Calculations on monoclinic Ge2NbSi2W (100) in C2/m (8.1 Å thick film) with optB88-vdW yield a DOS within ~0.2 eV of E_F of 0.558 states/eV per atom.
With DFT (PBEsol), we obtain for the point defect F(N) in rhombohedral MgNSr3 in R-3m (substitution level 1/7) a DOS within ~0.4 eV of E_F of 0.745 states/eV per atom.
With SevenNet-l3i5+D3(BJ) (machine-learned potential), we obtain for the point defect V(Na) (q = 0) in monoclinic CsHgNaS2 in C2/m (30-atom supercell, referenced to the pure elements) a defect formation energy of 2.4 eV.
Calculations on the (001) surface of BaPt4In6 in I-42m (14.9 Å film) with mBEEF yield a vacuum work function of 4.1 eV.